DFT results

crystal & space group & case & method & remark & result \\
\hline
pristine NiSi(010) in the Pnma setting with b as the smallest lattice parameter & - & surface Si atom (bonded to 4 Ni and Si, and to C of the adsorbate; 0.2 Å above the adsorbate-free surface's top heavy atom) beside reacted AlEt3 (split into C4H10Al (on Ni) and C2H5 (on Si)), adsorbed at a surface density of 0.89 × 10¹⁴ per cm² & PBEsol ΔSCF on r2SCAN+rVV10 geometries & its lab check passed, but had no case like this; the thin slab distorts; the surface is metastable, as it has a lower form; other products may be lower & E$_B$(Si 2p3/2) (E$_F$ = 0, calibrated to one experimental line) 99.65 eV; Si 2p3/2 binding energy shift relative to the substrate peak -0.11 eV \\
bixbyite In$_2$O$_3$ & No. 206 & substitutional gallium on the indium site next to a hydrogen interstitial defect (Ga$_{In}$–H$_{i}$), charge +1, C1 symmetry, local vibrational mode: the 3rd highest of 4, a bend or wag of H across its bond to O & r2SCAN meta-GGA & - & fraction of the mode's kinetic energy localized on the defect's H atom 0.94; fraction of the mode's kinetic energy on one O atom 0.98 Å from the defect H atom 0.04; vibration angle of the defect's H atom from a ⟨110⟩ direction 4 degrees \\
low-cristobalite SiO$_2$ (101) facet carrying trimethylsilyloxy groups at 2.4/nm² and OH at 2.4/nm² & - & surface Si atom (bonded to O and 2 C, and to N of the adsorbate; 1.2 Å below the adsorbate-free surface's top heavy atom) beside reacted Sn(NMe2)4 (split into C4H12N2Sn (with no bond to the surface), C2H6N (on Si) and C3H9N (with CH3 from the slab, with no bond to the surface)), adsorbed at a surface density of 0.61 × 10¹⁴ per cm² & PBEsol ΔSCF on r2SCAN+rVV10 geometries & its lab check passed, but had no case like this; one of several forms of this termination; other products may be lower & BE(Si 2p3/2) relative to E$_{vac}$ of the surface prior to adsorption (single-line experimental calibration) 105.57 eV; Si 2p3/2 binding energy shift relative to the substrate peak -2.01 eV \\
Si–O bond cleavage on electron attachment to gas-phase SiO giving O⁻ and neutral Si & - & - & ωB97M-V//ωB97X-D3(BJ) & not checked against measurements & 0 K thermochemical threshold energy 6.78 eV \\
thiophene adsorbed on Ru(0001), with a quarter layer of O in hcp hollows (2×2) & - & adsorbed without dissociation, 0.99/nm² & r2SCAN+rVV10 & partly dissociated, with a bond stretched by over 18%; a bond of the surface opens & Bader net charge on the adsorbed molecule or its fragments 0.40 e; work function change upon adsorption -0.75 eV \\
aqueous reaction H3PO4 + H4O6Si2 (SMILES O[Si]1(O)O[Si](O)(O)O1) → Si(OH)2(OSi(OH)3)(OP(O)(OH)2) & - & 1 mol dm⁻³ in pure water, undissociated forms, no explicit solvent & LC-ωPBE-D3(BJ)/SMD//B3LYP-D4 & checked against only a few measurements & ΔG of reaction (25 °C) -82.9 kJ/mol \\
w-GaN:B with B at 4.17% of cation sites & - & (0001) epitaxial film, biaxial strain of +2%, alloy modelled by one Ga$_{46}$B$_2$N$_{48}$ SQS, spatially uniform P reversal passing through hexagonal BN-like layers & DFT (PBEsol) & - & ferroelectric polarization P$_s$ along c, half of the total reversal 2P_s 128.8 μC cm⁻² \\
a parallel bilayer of InSe midway between AbbA BccB and AbbA CaaC stacking & - & under a vertical pressure of 2 GPa, sites lettered from the bottom, anions in capitals & optB86b-vdW & not checked against measurements; sensitive to the choice of valence shells & energy (enthalpy) relative to AbbA BccB stacking 43.76 meV per unit cell; interlayer gap Δz between the interfacial atomic planes 2.854 Å \\
an SnS-type monolayer of SnTe & - & at +4% biaxial strain, relaxed from a polar start & r2SCAN+rVV10 & not checked against measurements & lattice parameter in the armchair direction 4.789 Å; zigzag lattice constant 4.681 Å; geometric thickness (between the outermost planes of atomic centers) 2.90 Å; armchair-axis polar displacement δ of the metal atoms 0.402 Å; in-plane polarization P_2D 290 pC/m; effective charge per metal atom averaged over the polar displacement 5.0 e \\
a 6-atom Pt cluster on bare cubic TaN(100), distorted & - & unreacted with the surface & RPBE & the same calculation in r2SCAN+rVV10 missed its lab check; the thin slab's layers came apart, and that gain counts as binding; a soft, vacancy-free slab, unlike the real crystal & energy of the heaped or upright form less the flat-lying form 1.14 eV \\
amorphous oxide of Ga and Zn in the atomic ratio 1:1 & - & Ga atom (bonded to 4 O and 1 H; to 4 O without the defect; 1.83 Å from the defect) at an O vacancy holding one H (charge -1; as H on metal; the missing O was bonded to 3 Ga; nearest metals Ga at 1.8 Å, Ga at 1.9 Å, Ga at 2.3 Å, Zn at 3.1 Å and Zn at 3.2 Å) & LAK on r2SCAN geometries & such values missed their lab check; a learned potential made the glass; metals trap two of the electrons, and in HSE06 such forms are almost never as stable as charge +1; the sign means little, as η is near 1 & ⁷¹Ga quadrupolar coupling constant C_Q -19.0 MHz \\
gaseous IrF5⁺ & - & quartet, cation of: iridium pentafluoride & PBE0-D3(BJ)//ωB97X-D3(BJ) & the doublet is spin-contaminated, so the true gap may differ much & relative electronic energy of the doublet state (quartet = 0) 0.44 eV \\
neutral hydrolysis of the Si–C bond of the SiC or SiCO model cluster Si(OH)$_3$-CH$_2$SiH$_3$ in water & - & model with 4 extra explicit waters, reacting associatively in pure water & PBE0-D3(BJ)/SMD//B3LYP-D4 & this method missed its lab check; the change with temperature is unreliable & log10 k (Eyring, per bond, k in s⁻¹, 80 °C, pure water) -14.3; log10 k (Eyring, per bond, k in s⁻¹, 160 °C, pure water) -11.3 \\
amorphous oxide of In and Zn in the atomic ratio 1:2 & - & Zn atom (bonded to 4 O; 3.57 Å from the defect) at an O vacancy holding one H (charge +1; as H on metal; the missing O was bonded to 1 In and 3 Zn; nearest metals Zn at 1.6 Å, Zn at 2.3 Å, In at 2.3 Å, Zn at 2.9 Å and Zn at 3.6 Å) & HSE06 on r2SCAN geometries & such values missed their lab check; a learned potential made the glass; includes a lasting rearrangement of the glass & electric quadrupole interaction constant C_Q(⁶⁷Zn) 24.7 MHz \\
asymmetric 59° GB with boundary planes (-9 3 4) and (7 -1 -16) in WSi$_2$ with the C11b structure & - & - & r2SCAN + Landauer transport & this method missed its lab check on pure metals' clean boundaries; a lower structure may exist; sensitive to the cell, as the crystal has few channels & specific resistance 23.2 fΩ m²; mean electron reflectance with the (-9 3 4) grain as the incident side 75.4 %; mean electron reflectance with the (7 -1 -16) grain as the incident side 78.8 %; Landauer G/A 0.03321 ×10¹⁵ S/m² \\
aqueous cleavage of the Sn-O bond of Sn(OH)3-OSn(OH)2CH3 (a cluster model of a tin-oxo resist) by F⁻ & - & 3 additional explicit waters, etchant concentration 1 mol/L, via initial coordination of the entering group to the metal & r2SCAN-D4/SMD//B3LYP-D4 & this method missed its lab check; the metal has fewer neighbors than in many solids, so may react far more easily than its film; the metal may hold too few waters; ωB97M-V's barriers on metals are below measured ones; forms with a further bridge, which can be much lower, were left out & Gibbs energy of activation at 25 °C taken as the largest increase from the reactants or any preceding minimum 49.8 kJ/mol; common logarithm of the transition-state theory (TST) rate per bond per second in 1 molar etchant at 25 °C 4.1 \\